## Zr5Se8 in Cm
r2SCAN+rVV10 results
density ρ: 5.89 g cm⁻³
energy relative to competing phases: 78 meV/atom
cohesive energy (E_coh): 5.48 eV atom⁻¹
electronic DOS g(E_F): 0.45 per eV per atom